{"compound": "CoW", "space_group": "R-3m, #166", "method": "DFT (r2SCAN)", "remark": "doubtful: it includes the strain energy of another functional's geometry", "formation energy [eV/atom]": 0.42}
{"compound": "Sn5Cd3S8", "space_group": "Fmm2, #42", "method": "rev-vdW-DF2", "formation energy [eV/atom]": -0.39}